Simulation summary

With HSE06+D3, we obtain for copper(II) tetracyanoborate (CuB₂C₈N₈) (C2/m) a magnetic moment per atom of 0.05 μ_B/atom.
With DFT-r2SCAN, we obtain for CuTiB (Cmcm, #63) a heat of formation of -0.64 eV atom⁻¹.
Calculations on Pd substituting for Cu (6-fold site) in ScCu5 (P6/mmm) (3.33% Pd) with DFT-PBEsol yield an average DOS within approximately ±0.4 eV of the Fermi level of 0.555 states/eV per atom.
With DFT (LDA), we obtain for a (100) slab of GaSn$_{2}$CuO$_{4}$ (C2/m, #12) (film thickness 11.3 Å) a calculated bandgap of 1.47 eV.
Calculations on the (110) surface of MoMn2Al (P4/mmm) (6.2 Å film) with DFT-PBEsol (remark: doubtful) yield a workfunction of 4.80 eV.
Calculations on a (100) slab of Al$_{3}$PdSr (I4mm, #107) (film thickness 8.7 Å) with DFT-PBEsol yield a workfunction of 3.78 eV.
Calculations on a neutral As vacancy (site 2 of 4) in In$_{6}$PAs$_{4}$Sb (P3m1, #156) (36 atoms per supercell) with DFT-r2SCAN yield an average outward relaxation of the first-neighbor shell around the defect of -0.328 Å and a maximum change in position of a host atom of 0.354 Å.
Calculations on a (001) slab of Pt$_{4}$CaGe$_{2}$ (P4$_{2}$/mnm, #136) (film thickness 3.9 Å) with DFT-HSE06 (remark: doubtful: it includes the strain energy of another functional's geometry) yield a γ$_{surf}$ of 1.34 J m-2.
With DFT-PBEsol, we obtain for a Nb atom occupying an In lattice site in In$_{2}$CdO$_{4}$ (I4$_{1}$/amd, #141) (1 of 8 replaced) (remark: doubtful: differences from other cells or methods may come from unequal k-meshes, smearings or other settings) a max. atomic spin moment m$_{s}$ of 0.078 μ_B.
With DFT-HSE06, we obtain for a (100) slab of Bi$_{2}$Sc$_{2}$Sr$_{2}$S (I4/mmm, #139) (film thickness 9.7 Å) an average DOS within approximately ±0.2 eV of the Fermi level of 0.690 states/eV per atom.
Calculations on a Ga atom occupying an In lattice site in Sn$_{2}$InNi$_{3}$ (P6/mmm, #191) (1 of 6 replaced) with DFT-HSE06 yield a substitution energy E$_{sub}$ of 0.03 eV.
With DFT-r2SCAN, we obtain for a neutral native C interstitial in ZnAuNb$_{4}$C$_{2}$ (P$\bar{6}$m2, #187) (32 atoms per supercell) an average DOS within approximately ±0.4 eV of the Fermi level of 0.412 states/eV per atom.
With mBEEF, we obtain for a (001) slab of AlAg$_{3}$ (C2/c, #15) (film thickness 11.7 Å) (remark: doubtful: it includes the strain energy of another functional's geometry) a γ$_{surf}$ of 0.79 J m-2.
Calculations on Ni$_{3}$Rh (Pm$\bar{3}$m, #221) with DFT-PBEsol yield a volume of 11.3 Å3/atom.
With PET-OMAD-S+D3(BJ) (machine-learned potential), we obtain for a sheet of 1T-HfS2 (P-3m1) (3 layers) a cleaving energy of 0.69 J m-2.
With mTASK, we obtain for Sn$_{2}$Se$_{3}$ (R$\bar{3}$m, #166) an average DOS within approximately ±0.2 eV of the Fermi level of 0.280 states/eV per atom.